| compound | symmetry | case | functional | minimum O-W distance [Å] | d(O–nearest ideal W site) [Å] | jump length of O [Å] |
|---|---|---|---|---|---|---|
| W | Pm-3n | O migration by the interstitial mechanism, at the highest saddle for diffusion in three dimensions, O next to 5 W | r2SCAN meta-GGA | 1.94 | 1.62 | 1.38 |